First-principles data

Within the study of doping limits (r²SCAN, against HSE06's band edges), ZnCN2 in I-4m2, #119 is found to have a p-type Fermi-level pinning energy above the valence-band maximum of 0.42 eV and an n-type doping limit (E_CBM − EF) of 0.58 eV.
GaO (gallium oxide) in Aea2, #41 was studied in the study of doping limits (r²SCAN, against HSE06's band edges), where its p-type Fermi-level pinning energy above the valence-band maximum equals -0.08 eV and its n-type doping limit (E_CBM − EF) equals -0.51 eV.